DFT results

With WC, we obtain for Ga₄AsN₃ in P4̄3m (remark: doubtful: it includes the strain energy of another functional's geometry) an energy of mixing from GaAs and GaN in the F-43m structure of 288.8 meV/atom.